At the HSE06 level, MgPb3Se4 (space group P-43m) shows a calculated smallest direct gap of 1.559 eV and a hole mass (harmonic mean over directions) of 0.507 m_e.